Simulation summary

Task: estimate the HISS result for MnFe4 (R-3m).
Answer: electronic density of states near the Fermi level (within about 0.4 eV) 0.303 states/eV per atom, spin polarisation near the Fermi level -43.16 % and maximum spin magnetic moment on a single atom 3.775 μ_B

Task: estimate the DFT (PBEsol) result for the point defect Mn_Li in Rb2LiAs (Cmcm) (on 1 of 8 sublattice sites).
Answer: substitutional energy 1.5 eV

Q: What does r2SCAN+D3(BJ) give for a sheet of Li2RuBr6 (P-31m) (1 layer)?
A: The net spin moment is 0.2 μ_B/atom.

Q: What does HSE06 hybrid DFT give for the neutral point defect V_O (next to 3 Mg and 1 Sn) in Mg3CdSn2O8 (Imm2) (calculated in a cell of 28 atoms)?
A: The calculated largest energy gap near the Fermi level is 2.282 eV and the calculated energy separation between the highest filled and lowest empty states is 2.282 eV.

Q: What does r2SCAN+D3(BJ)+SOC give for CaCdI4 (C2/m) (remark: doubtful)?
A: The electron effective mass is 0.60 m0.

Q: What does SevenNet-0 (machine-learned potential) give for VSn2PtS7Te (Cm)?
A: The transverse wave speed cT in a polycrystalline solid is 1.659 km/s and the θD^el is 193.0 K.

Q: What does HSE06 hybrid DFT give for Mg4Zn3O7 (R3)?
A: The calculated largest energy gap near the Fermi level is 4.389 eV and the calculated energy separation between the highest filled and lowest empty states is 4.389 eV.

In the lab, NiF2 (P42/mnm) shows an ordered moment of 2 μB (rutile, for Ni).
Q: What does DFT-LDA give for rutile NiF2 (P42/mnm)?
A: The maximum spin magnetic moment on a single atom is 1.564 μ_B.

Q: What does HSE06 hybrid DFT give for In8GaSi (P1)?
A: The E_form is 0.1 eV per atom.

Task: estimate the r2SCAN meta-GGA result for the point defect Cu_In in damiaoite (PtIn2) (on 1 of 16 sublattice sites) (remark: doubtful).
Answer: substitutional energy 1.2 eV

Task: estimate the TASK result for a (001)-oriented film of Au2Cu3Al2 (thickness t ≈ 13 Å (ordered-cell indices)).
Answer: calculated VBM–CBM gap 0.0 eV

Q: What does DFT (PBEsol) give for La3Pd2Sn4 (C2/m)?
A: The bulk modulus K is 76 GPa.

Task: estimate the HSE12s result for the (10-10) surface of Sc4RhPt2Zn (R-3m) (6.6 Å film).
Answer: calculated VBM–CBM gap 0.0 eV

Task: estimate the HSE06 hybrid DFT result for a (110)-oriented Ti5Ru4Pd surface (P4/mmm) (d_slab = 8.7 Å).
Answer: work function φ 4.5 eV

Q: What does r2SCAN meta-GGA give for the point defect Au_Pd (site 2 of 5) in ScPd14Zn (P4/mmm) (3.57% Au doping)?
A: The unit cell dimension a is 5.554 Å, the unit-cell parameter c is 7.834 Å, the average of the 12 shortest interatomic distances from the doping site is 2.798 Å and the relative change in volume per atom is 0.632 %.

Task: estimate the DFT (PBEsol) result for the (100) surface of BaAgF5 (P-1) (8.3 Å film).
Answer: electron affinity χ 5.7 eV